Computed values

Q: What does r²SCAN give for BeHgS<sub>2</sub> in I-42d?
A: The mean electron effective mass is 0.24 electron masses.

Task: estimate the GGA-PBEsol result for IrAg2In3 in P2/m.
Answer: formation energy 0.1 eV per atom

Task: estimate the AM05 result for In<sub>5</sub>Ga<sub>2</sub>P<sub>5</sub>As<sub>2</sub> in R3m (at 1 gigapascals).
Answer: computed band gap 0.2 eV

Task: estimate the GGA-PBEsol result for KTlPb<sub>2</sub>Br<sub>6</sub> in R3.
Answer: static dielectric constant 18

Q: What does SevenNet-0+D3(BJ) (machine-learned potential) give for ZrN<sub>2</sub>O<sub>6</sub>F<sub>2</sub> in P-3m1?
A: The volume is 12 Å³ per atom.

Q: What does HSE give for YTiO in P4/nmm (in the unit cell of ScTiO)?
A: The computed band gap is 0.0 eV.

Q: What does mBEEF give for TaW<sub>3</sub> in Immm ((001) biaxial strain, ε = +2%)?
A: The computed band gap is 0.0 eV.

Q: What does r²SCAN give for Hf<sub>6</sub>O in P-31m?
A: The computed band gap is 0.0 eV.